Computed values

Crystal & System & Theory & Remark & Result \\
\hline
polar o-Hf0.75Zr0.25O2 with 12.5% of the cations replaced by Gd and 3.12% of the O sites left vacant as compensation & at zero stress, one Hf21Zr7Gd4O62 SQS realization, spatially uniform switching, roles of polar and spacer layers exchanged & HSE06 on r²SCAN+rVV10 geometries & 4f levels left out & theoretical E_g (at the transition state) 5.3 eV \\
AbbA BaC-stacked antiparallel bilayer of CdI2-type ZnCl2 on GaS & site letters run upward, cations lowercase and anions uppercase, layers constrained to equal in-plane lattice constants & r²SCAN+rVV10 & not checked against measurements & theoretical E_g 2.8 eV \\
perovskite-structured KNbO3 & (110) thin film, +2% in-plane biaxial strain, Cm symmetry & HSE06 on r²SCAN+rVV10 geometries & not checked against measurements; functionals give different space groups; one mode may be slightly unstable & theoretical E_g 3.6 eV \\
Lu-doped antipolar orthorhombic Pbca Hf0.5Zr0.5O2 with 6.25% Lu on the cation sites and 1.56% charge-compensating O vacancies on the O sites & epitaxial constraint: polar phase (111), biaxial strain +2%, orientation of lowest energy for this phase, 1 SQS, Hf15Zr15Lu2O63 & HSE06 on r²SCAN+rVV10 geometries & not checked against measurements & theoretical E_g (counting any defect levels) 5.2 eV \\
lanthanum- and hydrogen-doped tetragonal Hf0.5Zr0.5O2 (space group P42/nmc) with La on 6.25% of the cation sites and H on 3.12% of the anion sites & 0 GPa, Hf15Zr15La2O62H2 quasirandom supercell, single configuration & DFT (LDA) & not checked against measurements & theoretical E_g (counting any defect levels) 3.8 eV \\
wurtzite-structure AlN containing 4.17 at.% beryllium and 4.17 at.% germanium relative to total cations & σ = 0, Al44Be2Ge2N48 SQS (one configuration), lowest path found for P reversal of 48 f.u., no constraint on the path & HSE06 on r²SCAN+rVV10 geometries & - & theoretical E_g (at the transition state) 5.0 eV \\
Zr-substituted wurtzite ZnO (cation-site fraction 2.08%) with compensating cation vacancies (cation-site fraction 2.08%) & 0 GPa, Zn46ZrO48 quasirandom supercell, single configuration & DFT (r2SCAN) & the same calculation in HSE06 missed its lab check & theoretical E_g (counting any defect levels) 1.1 eV \\
monoclinic (P21/c) Hf0.25Zr0.75O2 with Ga on 6.25% of the cation sites and compensating vacancies on 1.56% of the O sites & stress-free, one quasi-random Zr23Hf7Ga2O63 cell & r²SCAN+rVV10 & not checked against measurements & theoretical E_g (counting any defect levels) 4.2 eV \\
non-polar orthorhombic (Pbcn) Hf0.5Zr0.5O2 with Se on 6.25% of the anion sites & stress-free, one quasi-random Hf16Zr16O60Se4 cell & r²SCAN+rVV10 & not checked against measurements & theoretical E_g (counting any defect levels) 2.9 eV \\
PtSe2-supported SnSSe layer (S-Sn-Se bottom to top) in AbC AbC registry & site letters run upward, cations lowercase and anions uppercase, layers constrained to equal in-plane lattice constants & HSE06 on r²SCAN+rVV10 geometries & not checked against measurements & theoretical E_g 0.9 eV \\
wurtzite GaN with Mg on 4.17% of the cation sites and Sn on 4.17% of the cation sites & stress-free, one quasi-random Ga44Mg2Sn2N48 cell & HSE06 on r²SCAN+rVV10 geometries & this method missed its lab check & theoretical E_g (counting any defect levels) 3.0 eV \\
polar o-ZrO2 with 12.5% of the cations replaced by Sc and 3.12% of the O sites left vacant as compensation & (001) film with ε_xx = ε_yy = 0% in the film plane, one Zr28Sc4O62 SQS supercell, all polar units switched together via the tetragonal phase & HSE06 on r²SCAN+rVV10 geometries & - & theoretical E_g (at the transition state) 5.4 eV \\
polar o-Hf0.5Zr0.5O2 with 6.25% of the cations replaced by Mg and 3.12% of the O sites left vacant as compensation & epitaxial constraint: polar phase (001), biaxial strain 0%, orientation of lowest energy for this phase, 1 SQS, Hf15Zr15Mg2O62 & HSE06 on r²SCAN+rVV10 geometries & not checked against measurements & theoretical E_g (counting any defect levels) 5.4 eV \\
bilayer of GaSe-type Ga2SSe (S-Ga-Ga-Se from the bottom) on H-MoTe2 in AbA BccB stacking & site letters run upward, cations lowercase and anions uppercase, layers constrained to equal in-plane lattice constants & HSE06 on r²SCAN+rVV10 geometries & not checked against measurements & theoretical E_g 1.3 eV \\
bilayer of H-MoSeTe (Te-Mo-Se from the bottom) on H-MoSeTe (Se-Mo-Te from the bottom) in AbA BcB stacking & stacking order: bottom → top, anions: uppercase & optB86b-vdW & not checked against measurements & theoretical E_g 1.2 eV \\
co-substituted antipolar Pbca-HfO2 with Y at a cation fraction of 6.25% and H at an anion fraction of 3.12% & 0 GPa, Hf30Y2O62H2 quasirandom supercell, single configuration & DFT (LDA) & not checked against measurements & theoretical E_g (counting any defect levels) 4.2 eV \\